DFT results

ScAl3, close-packed B-type step (triangular microfacet) on the (111) surface, L12 structure, unreconstructed, one layer high, from the vicinal (221) surface with terraces 8.3 Å wide, second lowest-energy edge termination in PBEsol at midway chemical potentials, whose least coordinated atom is Al with 7 neighbours, with 0.33 fewer Sc atoms per period than the crystal and its terraces would have; PBEsol (remark: such dipoles came out smaller than the few measured ones); step dipole moment per period (positive if it lowers the work function): 0.271 D
aqueous [Y(OH)(H2O)7]²⁺, dodecahedral, singlet; B3LYP-D4/C-PCM with no outer waters; bond length from Y to hydroxide: 2.164 Å; shortest bond length from Y to water: 2.419 Å; longest bond length from Y to water: 2.470 Å
reaction Ti(C2H5)CpCl2* + H* → TiCpCl2* + C2H6* on Al-terminated γ-TiAl(110); r²SCAN+rVV10//rev-vdW-DF2 (remark: this method puts whole depositions too far uphill; the energy of spin polarization is rev-vdW-DF2's; the slab's lower magnetic state isn't used); reaction energy (each species adsorbed separately): -0.75 eV
amorphous Ga-Zn mixed oxide with a molar Ga-to-Zn ratio of 1:1, Ga atom (neighbours O at 1.80, 1.82 and 1.84 Å; nearest metal Zn at 2.77 Å; 1.89 Å from the defect) with the most spin in its sphere at an O vacancy (charge +1; the missing O was bonded to 2 Ga and 2 Zn; nearest metals Ga at 1.9 Å, Zn at 1.9 Å, Zn at 2.5 Å, Zn at 3.0 Å and Ga at 3.1 Å); HSE06 on r²SCAN geometries (remark: a learned potential made the glass; this form is never the stable one in HSE06); net s spin on the atom (in its PAW sphere): 0.052 electrons; net p spin on the atom (in its PAW sphere): 0.066 electrons; net d spin on the atom (in its PAW sphere): 0.018 electrons